Simulation summary

With DFT-PBEsol, we obtain for Cu<sub>2</sub>BeSiTeSe<sub>3</sub> (Cm, no. 8) a D<sub>calc</sub> of 5.321 g/cc and an average nearest-neighbor distance of 2.323 Å. Calculations on Ga<sub>7</sub>P<sub>2</sub>N<sub>2</sub>Sb<sub>3</sub> (R3m, no. 160) with DFT-r2SCAN yield a D<sub>calc</sub> of 5.311 g/cc, an average nearest-neighbor distance of 2.278 Å, an a-axis lattice constant of 3.896 Å, a unit-cell parameter c of 67.32 Å and a mean bond length between the N site and its 4 nearest neighbours of 2.205 Å. With r²SCAN+rVV10, we obtain for C<sub>3</sub>H<sub>6</sub>CrN<sub>2</sub>O<sub>6</sub> (P2<sub>1</sub>/m, no. 11) a D<sub>calc</sub> of 2.027 g/cc, an average nearest-neighbor distance of 1.194 Å, an a-axis lattice constant of 7.486 Å, a unit-cell parameter b of 6.347 Å, a unit-cell parameter c of 8.143 Å and a conventional unit-cell parameter β of 112.5 degrees. With DFT-PBEsol, we obtain for CoPb<sub>2</sub>PO<sub>6</sub> (Fm-3m, no. 225) a D<sub>calc</sub> of 9.212 g/cc, an average nearest-neighbor distance of 1.955 Å, an a-axis lattice constant of 7.564 Å and a mean bond length between the Pb site and its 12 nearest neighbours of 2.679 Å. Calculations on InZnBa (P-6m2, no. 187) with DFT-r2SCAN yield a D<sub>calc</sub> of 5.630 g/cc, an average nearest-neighbor distance of 3.115 Å, an a-axis lattice constant of 4.966 Å, a unit-cell parameter c of 4.385 Å and a closest interatomic contact involving indium of 2.867 Å. Calculations on Ga<sub>2</sub>B<sub>3</sub>NSb<sub>4</sub> (R3m, no. 160) with DFT-r2SCAN yield a D<sub>calc</sub> of 5.703 g/cc, an average nearest-neighbor distance of 2.276 Å, an a-axis lattice constant of 3.290 Å, a unit-cell parameter c of 62.70 Å and a d<sub>avg</sub> (Sb site to first-shell neighbours) of 2.494 Å. Calculations on W2MoTiTe8 (P3m1) with r²SCAN+rVV10 yield a D<sub>calc</sub> of 8.051 g/cc, an average nearest-neighbor distance of 2.739 Å, an a-axis lattice constant of 3.592 Å, a unit-cell parameter c of 28.29 Å and a mean bond length between the Ti site and its 6 nearest neighbours of 2.753 Å. With r²SCAN+D3(BJ), we obtain for Ta<sub>4</sub>Ti<sub>4</sub>TeSe<sub>3</sub> (I4mm, no. 107) a D<sub>calc</sub> of 9.314 g/cc, an average nearest-neighbor distance of 2.658 Å, an a-axis lattice constant of 4.763 Å and a d<sub>avg</sub> (Ti site to first-shell neighbours) of 2.956 Å. Calculations on SnMoS<sub>2</sub>Se<sub>2</sub> (C2/m, no. 12) with r²SCAN+rVV10 yield a D<sub>calc</sub> of 5.411 g/cc, an average nearest-neighbor distance of 2.481 Å, an a-axis lattice constant of 13.13 Å, a unit-cell parameter b of 3.534 Å, a unit-cell parameter c of 6.583 Å and a conventional unit-cell parameter β of 118.7 degrees. With DFT-PBEsol, we obtain for Mn<sub>3</sub>As (Pm-3n, no. 223) a D<sub>calc</sub> of 8.855 g/cc, an average nearest-neighbor distance of 2.306 Å, an a-axis lattice constant of 4.480 Å and a mean bond length between the Mn site and its 14 nearest neighbours of 2.603 Å. Calculations on Sn<sub>2</sub>MnZr<sub>4</sub>Hf<sub>2</sub> (Amm2, no. 38) with DFT-PBEsol yield a D<sub>calc</sub> of 9.098 g/cc, an average nearest-neighbor distance of 2.805 Å, an a-axis lattice constant of 3.392 Å, a unit-cell parameter b of 13.72 Å, a unit-cell parameter c of 7.957 Å and a mean bond length between the Mn site and its 6 nearest neighbours of 2.578 Å. Calculations on GeSi<sub>6</sub>C<sub>3</sub> (R3m, no. 160) with r²SCAN+rVV10 yield a D<sub>calc</sub> of 3.253 g/cc, an average nearest-neighbor distance of 1.985 Å, an a-axis lattice constant of 3.112 Å, a unit-cell parameter c of 50.61 Å and a d<sub>avg</sub> (Ge site to first-shell neighbours) of 2.149 Å.